At the r2SCAN+rVV10 level, RbTlF2 in #59 ((2+2) SL) shows a mean bond length at the Rb site for 5-fold coordination of 2.719 angstrom.